First-principles data

MACE-MPA-0 (machine-learned potential) run on MgCdZn2S4 in I-42m, Al replacing Zn, 1 in 8 finished: substitution energy = -0.30 eV
DFT (PBEsol) run on Mg2Pt9Ag in P4/mmm, Li replacing Mg, 1 in 4 finished: substitution energy = 0.83 eV